DFT results

crystal	system	functional	remark	result
•N≡Si2Ga dangling bond with an added F, near the interface of Si3N4 on polar-face GaN	Si3N4/GaN interface #1 (Ga-polar, (0001)), 1.3 Å on the amorphous Si3N4 side	DFT-r2SCAN	one site in one model; the site was built around H, so may be tight; a lower structure may be missing; the passivant doesn't stay bonded at the defect; the defect moves or rebonds away from this site; not checked against measurements	E_pass (vs. F2 molecules, EF at GaN midgap, exothermic if negative) -2.11 eV; passivation energy using HF, liberating 1/2 H2, negative when exothermic, with EF at gap centre of GaN 0.71 eV
O-deficient site (V_O) with added F close to the a-ZrO2/a-SiO2 interface	0.3 Å into the a-ZrO2 from interface 1	HISS	one site in one model; a lower structure may be missing; not checked against measurements	passivation reaction energy referenced to F2 molecules, with the Fermi level at mid-gap of amorphous ZrO2 (negative = exothermic) -4.76 eV; energy of reaction for passivation from HF with 1/2 H2 given off, Fermi energy at midgap of amorphous ZrO2 (negative = exothermic) -1.72 eV
O vacancy with added 2 F near the interface of SiO2 on Si(001) (model 2)	5.2 Å into the a-SiO2 from interface 1	DFT-HSE06	one site in one model; not checked against measurements	energy of passivation with F2 molecules as the source or sink of atoms (EF midway between the Si VBM and CBM, negative if exothermic) -9.71 eV; passivation reaction energy (negative if exothermic) from 2 HF, releasing H2 (Fermi level at mid-gap of Si) -3.90 eV
near-interface V_O–F defect at Al2O3 on the cation-terminated In0.5Ga0.5As(001) surface	0.1 Å deep in In0.5Ga0.5As, from interface 1 at its cation-terminated top (001) face bordering Al2O3	DFT-r2SCAN	one site in one model; includes a wider rearrangement of the stack; not checked against measurements	E_pass (vs. F2 molecules, EF at In0.5Ga0.5As midgap, exothermic if negative) -3.94 eV; passivation energy using HF, liberating 1/2 H2, negative when exothermic, with EF at gap centre of In0.5Ga0.5As -1.13 eV
O vacancy decorated with 2 F atoms in the interfacial region of Al2O3 on Ge(001)	0.4 Å into the amorphous Al2O3 from interface 1, the upper (001) face of germanium against Al2O3	DFT-HSE06	one site in one model; not checked against measurements	energy of passivation with F2 molecules as the source or sink of atoms (EF midway between the Ge VBM and CBM, negative if exothermic) -7.06 eV; passivation reaction energy (negative if exothermic) from 2 HF, releasing H2 (Fermi level at mid-gap of Ge) -1.25 eV
O vacancy with added F near the interface of orthorhombic Hf0.5Zr0.5O2(100) on amorphous SiO2	offset 3.0 Å from interface no. 1 toward the interior of the orthorhombic Hf0.5Zr0.5O2	HISS	one site in one model; a nearby site is lower; a lower state of another sort isn't counted; not checked against measurements	reaction energy of passivation, atoms exchanged with F2 molecules (negative if exothermic), EF at gap center of orthorhombic Hf0.5Zr0.5O2 -4.87 eV; passivation reaction energy (negative if exothermic) from HF, releasing 1/2 H2 (Fermi level at mid-gap of orthorhombic Hf0.5Zr0.5O2) -1.83 eV
complex of added fluorine and a trivalent carbon center (back-bonded to three Si) near the interface in structural model 2 of SiO2-covered polar-face 4H-SiC	4H-SiC(000-1) C-face/SiO2, interface no. 2, 1.0 Å on the semiconductor side	DFT-r2SCAN	one site in one model; the site was built around H, so may be tight; a lower structure may be missing; not checked against measurements	ΔEr for passivation at EF = (Ec + Ev)/2 of 4H-SiC (atoms exchanged with F2 molecules, negative = exothermic) -2.61 eV; passivation energy using HF, liberating 1/2 H2, negative when exothermic, with EF at gap centre of 4H-SiC 0.21 eV
Sn on Ga's site with added F near the interface of amorphous Al2O3 on amorphous InGaZnO4	0.6 Å into the amorphous InGaZnO4 from interface 1	HISS	one site in one model; the passivant doesn't stay bonded at the defect; its depth differs with its charge; not checked against measurements	passivation reaction energy referenced to F2 molecules, with the Fermi level at mid-gap of amorphous InGaZnO4 (negative = exothermic) -2.34 eV; energy of reaction for passivation from HF with 1/2 H2 given off, Fermi energy at midgap of amorphous InGaZnO4 (negative = exothermic) 0.70 eV
Si dangling bond (backed by one Ge, one O and one Si) with added F near the interface of SiO2 on Si0.5Ge0.5(001) strained to Si	0.7 Å from interface 2 on the Si0.5Ge0.5 side	DFT-HSE06	one site in one model; the site was built around H, so may be tight; a lower structure may be missing; not checked against measurements	E_pass (vs. F2 molecules, EF at Si0.5Ge0.5 midgap, exothermic if negative) -4.82 eV; passivation energy using HF, liberating 1/2 H2, negative when exothermic, with EF at gap centre of Si0.5Ge0.5 -1.91 eV